DFT results

With DD-PBE0 on HSE06 geometries, we obtain for Y on Hf's site next to interstitial H in monoclinic HfO2 in P21/c (charge +1, spin 1/2, about C1 symmetry, nucleus: Y with 7 O at 2.16 to 2.39 Å, part of the defect, 2.39 Å from the atom with the most spin) a net spin on the atom (in its Voronoi cell) of -0.004 electrons.
With PBEsol on HSE06 geometries, we obtain for Mg on Si's site next to Ti on Si's site in 4H-SiC in P63mc (4H polytype, charge -1, spin 1/2, on the quasi-cubic site of Si and the quasi-cubic site of Si, about C1 symmetry, nucleus: Ti with 4 C at 1.92 to 2.03 Å, part of the defect, 4.97 Å from the atom with the most spin) a net spin on the atom (in its Voronoi cell) of 0.043 electrons.
Calculations on La on the Zr site adjacent to F on the O site in m-ZrO$_{2}$ (charge +1, spin 1/2, on the O site with 3 Zr at a mean 2.09 Å, about C1 symmetry, nucleus: La with 6 O at 2.29 to 2.44 Å and 1 F at 2.32 Å, part of the defect, 2.36 Å from the atom with the most spin) with r²SCAN on HSE06 geometries (remark: a lower, rearranged state exists) yield a net spin on the atom (in its Voronoi cell) of 0.025 electrons.